Calculated properties

crystal, space group, case, functional, result
HfSn2Te6, P-3m1, +1% biaxial strain in the (0001) plane, BEEF-vdW, volume per atom 35 Å3/atom
AgPN2, I-42d, -, RPA@r2SCAN, ΔE_f -0.1 eV/atom